First-principles data

bare monoclinic HfO2(-111), one impact of a neutral 15 eV Ar atom, incident along the normal, on a line that passes 0.80 Å from O 1.2 Å below the top and 1.59 Å from Hf 1.2 Å below the top, slab at 0 K
functional: r2SCAN molecular dynamics
remark: one trajectory, not a mean
maximum penetration depth of Ar below the topmost surface atom (negative if above it): 0.13 Å
smallest projectile–Hf internuclear distance during the collision: 1.94 Å
smallest projectile–O internuclear distance during the collision: 1.87 Å

(0001) graphite surface, one impact of a neutral 56 eV Ar atom, incident along the normal, on a line that passes 0.70 Å from C at the top and 0.72 Å from C at the top, slab at 0 K
functional: r2SCAN molecular dynamics
remark: one trajectory, not a mean
maximum penetration depth of Ar below the topmost surface atom (negative if above it): 2.93 Å
smallest projectile–C internuclear distance during the collision: 1.39 Å

bare Si(100), with buckled dimers (p(2×2)), one impact of a neutral 15 eV Ar atom, incident along the normal, aimed at a point 0.1 Å from the middle of the widest gap between the top atoms, on a line that passes 2.00 Å from Si 1.4 Å below the top and 0.10 Å from Si 2.7 Å below the top, slab at 0 K
functional: r2SCAN molecular dynamics
remark: one trajectory, not a mean
maximum penetration depth of Ar below the topmost surface atom (negative if above it): 1.50 Å
smallest projectile–Si internuclear distance during the collision: 1.82 Å
largest kinetic energy acquired by a recoiling Si atom of the target: 3.55 eV

uncovered Mo(110) substrate, one impact of a neutral 35 eV Ar atom, incident along the normal, on a line that passes 0.87 Å from Mo at the top and 0.84 Å from Mo 2.1 Å below the top, slab at 0 K
functional: r2SCAN molecular dynamics
remark: one trajectory, not a mean
maximum penetration depth of Ar below the topmost surface atom (negative if above it): -0.79 Å
smallest projectile–Mo internuclear distance during the collision: 1.52 Å
largest kinetic energy acquired by a recoiling Mo atom of the target: 13.01 eV